DFT results

Compound	Space group	Theory	Density of states within about 0.2 eV of the Fermi energy [states/eV per atom]
MoPdNi2Ge2	P4mm	r2SCAN	0.811